Relaxed structures from a DFT study of Cd on Ga's site at the Sb core of the 90° Shockley partial in GaSb (F-43m)

They can include metastable forms and reference structures, such as a clean host or a free molecule. Learned potentials proposed many of the starting structures, and made any amorphous part.

The defect in the dipole's cell (CdGa287Sb288, charge +1), relaxed in r2SCAN:
576
Lattice="21.2393 -21.3152 0.0118 23.7565 21.3152 -0.032 0 0 17.3492" pbc="T T T"
Sb 22.121 -18.204 0.013
Ga 24.598 -17.308 0.014
Sb 16.961 -14.642 0.02
Sb 24.482 -14.65 0.009
Ga 19.465 -13.753 0.014
Ga 26.95 -13.718 0.003
Sb 11.873 -11.066 0.006
Sb 19.438 -11.086 0.01
Sb 26.915 -11.075 0
Ga 21.945 -10.207 0.005
Sb 29.425 -7.564 -0.004
Sb 21.979 -7.544 0.006
Ga 24.485 -6.657 0.001
Ga 31.919 -6.701 0.016
Ga 9.309 -6.616 0.016
Ga 16.98 -6.642 -0.001
Sb 31.97 -4.052 0.018
Sb 24.604 -3.995 0.001
Sb 9.216 -3.949 0.018
Ga 4.153 -3.103 0.018
Ga 19.652 -3.106 -0.001
Ga 27.113 -3.1 -0.008
Sb 20.008 -0.458 -0.001
Ga 1.229 0.452 0.03
Sb 22.854 3.105 -0.004
Sb 15.523 3.231 0
Ga 25.378 4.01 -0.006
Ga 17.999 4.055 -0.001
Sb 33.11 6.599 0.027
Sb 18.072 6.688 0.006
Sb 25.506 6.669 -0.002
Ga 28.031 7.545 0.002
Ga 20.557 7.564 -0.003
Ga 35.638 7.562 0.009
Sb 13.124 10.181 -0.015
Sb 20.581 10.211 0.003
Sb 28.071 10.212 -0.001
Ga 15.611 11.044 0.026
Ga 23.069 11.106 -0.007
Ga 30.59 11.096 0.013
Sb 23.029 13.763 -0.011
Sb 30.561 13.769 -0.004
Ga 18.057 14.576 -0.014
Ga 25.523 14.655 -0.011
Sb 25.412 17.316 -0.019
Ga 20.411 18.171 -0.022
Sb 3.771 -0.445 0.096
Ga 8.597 0.435 0.08
Ga 33.035 3.896 0.08
Sb 15.584 13.681 0.069
Ga 34.471 -3.247 0.193
Ga 14.95 0.67 0.332
Sb 34.996 -0.672 0.714
Ga 12.66 0.66 1.337
Sb 37.652 -0.629 1.914
Sb 13.229 -3.857 2.006
Sb 11.878 3.151 2.026
Sb 30.626 -11.099 2.146
Ga 13.174 -6.548 2.096
Ga 15.855 -3.045 2.142
Sb 31.061 -0.53 2.118
Sb 23.724 -0.442 2.149
Ga 26.274 0.46 2.091
Ga 42.508 0.476 2.134
Cd 36.867 3.822 2.143
Ga 7.036 4.058 2.122
Ga 14.292 4.142 2.133
Ga 9.418 7.588 2.102
Sb 21.655 17.283 2.15
Ga 24.124 18.195 2.147
Sb 18.378 -18.19 2.176
Ga 20.867 -17.299 2.181
Sb 20.741 -14.643 2.177
Sb 28.185 -14.619 2.153
Ga 15.629 -13.766 2.18
Ga 23.233 -13.759 2.173
Sb 15.662 -11.083 2.171
Sb 23.192 -11.101 2.17
Ga 33.127 -10.286 2.161
Ga 10.626 -10.156 2.194
Ga 18.176 -10.192 2.179
Ga 25.68 -10.208 2.172
Sb 33.115 -7.66 2.166
Sb 25.705 -7.556 2.169
Sb 10.635 -7.457 2.181
Sb 18.215 -7.521 2.185
Ga 20.739 -6.651 2.176
Ga 28.199 -6.683 2.161
Sb 5.458 -3.967 2.195
Sb 20.864 -3.988 2.183
Sb 28.286 -4.03 2.162
Ga 30.777 -3.178 2.186
Ga 38.006 -3.245 2.166
Ga 23.389 -3.092 2.167
Ga 7.967 -3.022 2.229
Sb 16.409 -0.427 2.242
Ga 18.9 0.448 2.2
Ga 5.08 0.459 2.248
Sb 4.598 3.104 2.171
Sb 19.151 3.104 2.171
Sb 26.631 3.107 2.151
Ga 21.647 4 2.167
Ga 29.201 3.965 2.16
Sb 29.302 6.642 2.163
Sb 36.877 6.642 2.154
Sb 21.769 6.657 2.167
Sb 14.353 6.753 2.171
Ga 31.851 7.5 2.205
Ga 16.851 7.556 2.175
Ga 24.269 7.559 2.166
Sb 16.856 10.19 2.19
Sb 24.311 10.221 2.166
Sb 31.874 10.2 2.179
Ga 19.336 11.084 2.171
Ga 26.818 11.113 2.165
Sb 19.293 13.732 2.169
Sb 26.793 13.779 2.161
Ga 21.771 14.631 2.16
Ga 29.303 14.68 2.168
Sb 23.773 20.855 2.155
Ga 35.591 -6.809 2.277
Sb 34.166 2.954 2.297
Sb 35.565 -4.179 2.378
Sb 7.669 -0.358 2.413
Ga 33.482 0.422 2.602
Sb 12.67 -0.376 3.87
Ga 12.074 -2.974 4.226
Sb 41.243 -0.477 4.248
Ga 29.859 0.445 4.245
Ga 38.686 0.463 4.232
Ga 10.678 4.103 4.225
Sb 22.127 -18.201 4.349
Ga 24.604 -17.304 4.35
Sb 16.959 -14.654 4.332
Sb 24.474 -14.654 4.342
Ga 19.464 -13.763 4.342
Ga 26.954 -13.768 4.337
Sb 19.441 -11.098 4.34
Sb 26.901 -11.121 4.335
Ga 29.385 -10.255 4.321
Ga 14.392 -10.153 4.329
Ga 21.947 -10.216 4.339
Sb 21.984 -7.554 4.338
Sb 29.377 -7.623 4.329
Sb 14.411 -7.458 4.305
Ga 31.878 -6.852 4.334
Ga 24.484 -6.658 4.336
Sb 31.877 -4.237 4.331
Sb 24.603 -4.001 4.332
Ga 19.618 -3.084 4.348
Ga 27.107 -3.11 4.328
Sb 27.372 -0.456 4.304
Ga 1.247 0.46 4.327
Sb 15.442 3.102 4.279
Sb 22.868 3.105 4.333
Sb 8.206 3.225 4.323
Ga 17.928 3.984 4.333
Ga 25.393 4.006 4.323
Ga 40.85 3.993 4.332
Sb 18.041 6.639 4.343
Sb 10.654 6.733 4.256
Sb 25.521 6.671 4.329
Ga 20.531 7.53 4.334
Ga 35.641 7.543 4.319
Ga 13.13 7.596 4.337
Ga 28.046 7.559 4.326
Sb 13.118 10.22 4.341
Sb 20.566 10.184 4.334
Sb 28.095 10.234 4.328
Ga 23.055 11.09 4.335
Ga 30.619 11.142 4.337
Sb 23.017 13.748 4.331
Sb 30.625 13.833 4.329
Ga 18.056 14.599 4.345
Ga 25.51 14.641 4.326
Sb 25.389 17.3 4.318
Ga 20.416 18.192 4.315
Sb 11.874 -11.079 4.369
Ga 16.955 -6.604 4.352
Ga 9.39 -6.496 4.359
Sb 39.217 -4.069 4.357
Sb 17.047 -3.931 4.362
Sb 9.412 -3.785 4.359
Ga 4.121 -3.117 4.352
Sb 3.756 -0.456 4.352
Sb 19.987 -0.436 4.421
Ga 15.153 0.431 4.392
Ga 22.536 0.454 4.357
Sb 30.399 3.063 4.374
Sb 38.37 3.077 4.366
Sb 33.105 6.591 4.402
Ga 15.622 11.03 4.367
Sb 15.604 13.657 4.406
Ga 34.287 -3.288 4.544
Ga 33.012 3.887 4.46
Ga 8.784 0.658 4.681
Sb 33.788 -0.699 5.062
Ga 11.068 0.646 5.691
Sb 31.141 -0.678 6.261
Sb 37.659 -0.524 6.431
Ga 42.499 0.459 6.418
Sb 11.827 3.135 6.373
Ga 9.426 7.573 6.444
Sb 18.391 -18.2 6.522
Ga 20.877 -17.305 6.527
Sb 20.734 -14.648 6.514
Sb 28.183 -14.612 6.522
Ga 15.697 -13.75 6.502
Ga 23.229 -13.766 6.514
Sb 15.669 -11.074 6.493
Sb 23.185 -11.108 6.511
Sb 30.627 -11.106 6.487
Ga 33.116 -10.257 6.522
Ga 10.622 -10.151 6.53
Ga 18.188 -10.199 6.506
Ga 25.674 -10.22 6.502
Sb 25.692 -7.57 6.506
Sb 33.107 -7.631 6.53
Sb 10.632 -7.458 6.529
Sb 18.225 -7.533 6.503
Ga 20.747 -6.658 6.505
Ga 28.186 -6.714 6.501
Ga 13.169 -6.55 6.493
Sb 28.248 -4.07 6.503
Sb 5.432 -3.999 6.511
Sb 20.875 -3.998 6.502
Sb 13.217 -3.857 6.48
Ga 30.738 -3.278 6.48
Ga 37.959 -3.182 6.511
Ga 23.4 -3.101 6.504
Ga 7.93 -3.046 6.508
Sb 23.745 -0.453 6.516
Ga 26.252 0.476 6.496
Sb 4.596 3.118 6.509
Sb 19.127 3.092 6.507
Sb 26.601 3.12 6.51
Ga 14.31 4.004 6.463
Ga 21.638 3.986 6.498
Ga 29.146 4.004 6.506
Ga 37.078 3.97 6.525
Ga 7.047 4.068 6.519
Sb 21.763 6.649 6.503
Sb 36.947 6.648 6.488
Sb 14.332 6.653 6.486
Sb 29.285 6.669 6.507
Ga 16.82 7.523 6.511
Ga 24.267 7.545 6.497
Ga 31.829 7.539 6.533
Sb 16.846 10.165 6.533
Sb 24.308 10.207 6.5
Sb 31.864 10.225 6.516
Ga 19.331 11.057 6.502
Ga 26.815 11.095 6.497
Sb 19.301 13.704 6.498
Sb 26.782 13.76 6.493
Ga 21.769 14.639 6.497
Ga 29.289 14.653 6.492
Sb 21.66 17.297 6.489
Ga 24.133 18.205 6.488
Sb 23.805 20.868 6.466
Ga 35.595 -6.808 6.581
Sb 35.562 -4.181 6.649
Ga 15.81 -3.007 6.554
Sb 7.336 -0.43 6.614
Ga 4.856 0.457 6.556
Ga 18.674 0.451 6.58
Sb 34.531 3.069 6.618
Sb 16.073 -0.347 6.736
Ga 35.236 0.494 6.934
Sb 11.065 -0.41 8.204
Ga 38.896 0.431 8.544
Ga 30.138 0.451 8.543
Sb 14.442 -7.515 8.64
Ga 11.721 -3.005 8.554
Sb 27.55 -0.457 8.594
Sb 41.384 -0.468 8.62
Sb 30.476 3.093 8.633
Ga 10.694 4.085 8.557
Sb 10.646 6.713 8.611
Sb 22.135 -18.204 8.693
Ga 24.609 -17.305 8.691
Sb 16.968 -14.641 8.681
Sb 24.484 -14.649 8.683
Ga 19.475 -13.753 8.686
Ga 26.951 -13.717 8.677
Sb 11.88 -11.098 8.694
Sb 19.438 -11.088 8.683
Sb 26.916 -11.075 8.675
Ga 14.403 -10.197 8.666
Ga 21.945 -10.207 8.68
Ga 29.41 -10.21 8.656
Sb 29.425 -7.565 8.67
Sb 21.98 -7.545 8.681
Ga 24.487 -6.656 8.677
Ga 31.917 -6.704 8.691
Ga 9.307 -6.614 8.696
Ga 16.978 -6.647 8.674
Sb 31.965 -4.054 8.691
Sb 39.208 -4.109 8.654
Sb 17.101 -3.984 8.67
Sb 24.608 -3.994 8.677
Sb 9.216 -3.947 8.695
Ga 4.154 -3.103 8.694
Ga 19.65 -3.109 8.675
Ga 27.119 -3.098 8.669
Sb 20.006 -0.46 8.676
Ga 1.234 0.451 8.707
Ga 22.518 0.457 8.659
Sb 8.272 3.112 8.657
Sb 22.85 3.105 8.675
Sb 38.351 3.057 8.692
Sb 15.521 3.232 8.674
Ga 33.088 3.904 8.732
Ga 25.372 4.01 8.676
Ga 40.849 4.011 8.662
Ga 17.997 4.055 8.673
Sb 33.103 6.601 8.695
Sb 18.071 6.689 8.681
Sb 25.506 6.668 8.674
Ga 28.03 7.547 8.677
Ga 35.637 7.517 8.658
Ga 13.134 7.552 8.65
Ga 20.557 7.564 8.671
Sb 13.124 10.18 8.659
Sb 20.58 10.211 8.676
Sb 28.069 10.213 8.675
Ga 15.612 11.042 8.701
Ga 23.068 11.107 8.668
Ga 30.588 11.095 8.687
Sb 15.584 13.679 8.742
Sb 23.029 13.764 8.666
Sb 30.561 13.769 8.671
Ga 18.058 14.567 8.66
Ga 25.523 14.655 8.663
Sb 25.412 17.316 8.657
Ga 20.403 18.182 8.656
Sb 3.774 -0.446 8.773
Ga 8.598 0.436 8.754
Ga 34.466 -3.259 8.863
Ga 14.949 0.671 9.007
Sb 34.987 -0.679 9.367
Ga 12.659 0.661 10.012
Sb 37.626 -0.664 10.588
Sb 13.228 -3.86 10.68
Sb 11.877 3.151 10.701
Sb 28.187 -14.619 10.828
Ga 23.239 -13.755 10.848
Sb 15.647 -11.109 10.846
Sb 23.195 -11.098 10.845
Sb 30.626 -11.1 10.821
Ga 33.127 -10.288 10.836
Ga 25.684 -10.203 10.846
Sb 33.113 -7.663 10.84
Sb 25.711 -7.55 10.844
Ga 28.206 -6.674 10.836
Ga 13.173 -6.552 10.771
Sb 28.301 -4.017 10.837
Ga 38.002 -3.278 10.84
Ga 23.389 -3.095 10.842
Ga 15.854 -3.047 10.817
Sb 31.106 -0.498 10.796
Sb 23.727 -0.444 10.824
Ga 26.278 0.46 10.765
Ga 42.509 0.47 10.811
Sb 4.608 3.105 10.845
Sb 19.146 3.104 10.846
Sb 26.64 3.107 10.826
Ga 36.941 3.856 10.838
Ga 21.64 4.001 10.842
Ga 29.216 3.965 10.834
Ga 7.044 4.059 10.796
Ga 14.291 4.142 10.807
Sb 29.302 6.641 10.837
Sb 36.882 6.567 10.83
Sb 21.768 6.658 10.842
Sb 14.352 6.753 10.846
Ga 9.418 7.587 10.776
Ga 16.85 7.556 10.85
Ga 24.267 7.56 10.841
Sb 24.31 10.221 10.84
Ga 19.337 11.081 10.845
Ga 26.816 11.114 10.84
Sb 19.295 13.727 10.843
Sb 26.792 13.779 10.836
Ga 21.77 14.635 10.835
Ga 29.302 14.68 10.842
Sb 21.653 17.29 10.824
Ga 24.125 18.194 10.822
Sb 23.775 20.854 10.83
Sb 18.393 -18.193 10.851
Ga 20.883 -17.294 10.856
Sb 20.746 -14.64 10.852
Ga 15.655 -13.802 10.854
Ga 10.628 -10.167 10.868
Ga 18.169 -10.211 10.854
Sb 10.636 -7.465 10.856
Sb 18.208 -7.535 10.86
Ga 20.734 -6.659 10.851
Sb 5.459 -3.968 10.87
Sb 20.863 -3.993 10.858
Ga 30.796 -3.156 10.863
Ga 7.967 -3.018 10.903
Sb 16.406 -0.429 10.917
Ga 18.898 0.447 10.875
Ga 5.085 0.46 10.922
Ga 31.85 7.499 10.88
Sb 16.856 10.19 10.865
Sb 31.873 10.198 10.854
Ga 35.589 -6.816 10.951
Sb 34.29 3.01 10.968
Sb 35.556 -4.185 11.053
Sb 7.672 -0.356 11.087
Ga 33.554 0.443 11.291
Sb 12.669 -0.376 12.544
Ga 12.073 -2.974 12.9
Sb 41.225 -0.465 12.919
Ga 29.872 0.449 12.915
Ga 38.645 0.45 12.872
Ga 10.68 4.103 12.902
Sb 10.654 6.733 12.931
Sb 22.143 -18.201 13.017
Ga 24.616 -17.301 13.021
Sb 16.965 -14.654 13.021
Sb 24.477 -14.652 13.018
Ga 19.474 -13.764 13.019
Ga 26.956 -13.766 13.012
Sb 11.881 -11.109 13.031
Sb 19.441 -11.1 13.017
Sb 26.903 -11.119 13.01
Ga 29.386 -10.253 12.995
Ga 14.392 -10.163 13.006
Ga 21.947 -10.216 13.014
Sb 21.985 -7.555 13.013
Sb 29.379 -7.62 13.004
Sb 14.409 -7.466 12.977
Ga 31.881 -6.849 13.009
Ga 24.486 -6.657 13.01
Ga 16.954 -6.61 13.026
Ga 9.389 -6.494 13.028
Sb 31.88 -4.233 13.007
Sb 39.219 -4.081 13.032
Sb 24.607 -4 13.006
Sb 17.045 -3.935 13.036
Sb 9.411 -3.783 13.031
Ga 4.122 -3.117 13.025
Ga 19.616 -3.086 13.021
Ga 27.112 -3.107 13.002
Sb 3.761 -0.457 13.025
Sb 27.383 -0.453 12.975
Ga 1.252 0.459 13
Ga 22.534 0.454 13.029
Sb 15.44 3.102 12.954
Sb 22.865 3.105 13.004
Sb 30.44 3.064 13.033
Sb 38.321 3.094 12.977
Sb 8.208 3.226 13
Ga 17.925 3.984 13.008
Ga 25.389 4.006 12.991
Ga 40.847 3.999 12.981
Sb 18.04 6.639 13.018
Sb 25.521 6.671 13.001
Ga 20.53 7.53 13.009
Ga 35.638 7.5 13.02
Ga 13.13 7.595 13.013
Ga 28.046 7.56 13.001
Sb 13.118 10.218 13.016
Sb 20.566 10.184 13.01
Sb 28.093 10.235 13.002
Ga 15.621 11.029 13.042
Ga 23.054 11.09 13.008
Ga 30.617 11.14 13.012
Sb 23.017 13.748 13.003
Sb 30.625 13.832 13.003
Ga 18.058 14.589 13.02
Ga 25.509 14.641 13.001
Sb 25.39 17.299 12.992
Ga 20.41 18.199 12.987
Sb 19.985 -0.438 13.094
Ga 15.152 0.431 13.066
Sb 33.097 6.591 13.084
Sb 15.603 13.656 13.082
Ga 34.289 -3.285 13.222
Ga 33.073 3.892 13.157
Ga 8.785 0.658 13.356
Sb 33.802 -0.691 13.751
Ga 11.069 0.646 14.366
Sb 31.144 -0.672 14.937
Sb 11.827 3.135 15.05
Sb 37.657 -0.531 15.092
Ga 42.499 0.457 15.09
Ga 14.31 4.003 15.139
Ga 9.426 7.573 15.119
Sb 23.805 20.867 15.134
Sb 18.394 -18.201 15.175
Ga 20.879 -17.305 15.18
Sb 20.735 -14.648 15.194
Sb 28.183 -14.612 15.197
Ga 23.229 -13.766 15.19
Ga 15.698 -13.749 15.192
Sb 15.67 -11.074 15.172
Sb 23.185 -11.108 15.186
Sb 30.627 -11.105 15.162
Ga 33.116 -10.257 15.197
Ga 10.621 -10.151 15.189
Ga 18.188 -10.199 15.184
Ga 25.675 -10.219 15.176
Sb 25.694 -7.569 15.18
Sb 33.106 -7.631 15.205
Sb 10.632 -7.458 15.191
Sb 18.226 -7.533 15.177
Ga 20.747 -6.658 15.179
Ga 28.187 -6.712 15.176
Ga 13.169 -6.551 15.165
Sb 28.251 -4.068 15.178
Sb 5.433 -4 15.185
Sb 20.874 -3.998 15.175
Sb 13.217 -3.857 15.152
Ga 30.741 -3.273 15.158
Ga 37.959 -3.186 15.177
Ga 23.399 -3.101 15.175
Ga 7.93 -3.046 15.181
Ga 15.809 -3.007 15.226
Sb 23.745 -0.452 15.186
Ga 4.857 0.457 15.23
Ga 26.251 0.476 15.163
Sb 4.596 3.118 15.185
Sb 19.127 3.092 15.181
Sb 26.604 3.12 15.17
Ga 21.638 3.986 15.17
Ga 29.15 4.003 15.159
Ga 37.083 3.972 15.198
Ga 7.047 4.069 15.195
Sb 21.763 6.649 15.177
Sb 36.948 6.649 15.191
Sb 14.332 6.653 15.162
Sb 29.286 6.668 15.178
Ga 16.82 7.523 15.186
Ga 24.267 7.545 15.17
Ga 31.829 7.538 15.225
Sb 16.845 10.165 15.208
Sb 24.308 10.207 15.174
Sb 31.864 10.224 15.189
Ga 19.33 11.056 15.179
Ga 26.815 11.095 15.172
Sb 19.301 13.703 15.176
Sb 26.782 13.76 15.168
Ga 21.769 14.638 15.168
Ga 29.289 14.652 15.166
Sb 21.661 17.296 15.157
Ga 24.134 18.205 15.16
Ga 35.594 -6.808 15.257
Sb 35.561 -4.18 15.328
Sb 7.337 -0.43 15.288
Ga 18.674 0.451 15.254
Sb 34.536 3.073 15.331
Sb 16.073 -0.347 15.409
Ga 35.243 0.496 15.634
Sb 11.065 -0.411 16.88
Ga 11.721 -3.005 17.228
Ga 30.122 0.45 17.216
Ga 38.927 0.427 17.179
Ga 10.693 4.085 17.233
Ga 14.403 -10.186 17.344
Ga 29.409 -10.21 17.331
Sb 14.444 -7.507 17.312
Sb 39.207 -4.099 17.33
Sb 17.103 -3.979 17.343
Sb 27.538 -0.459 17.265
Sb 41.399 -0.485 17.291
Ga 22.52 0.457 17.331
Sb 38.41 3.024 17.295
Sb 8.27 3.112 17.334
Sb 30.44 3.093 17.295
Ga 40.856 4.006 17.308
Sb 10.646 6.713 17.286
Ga 13.134 7.552 17.325
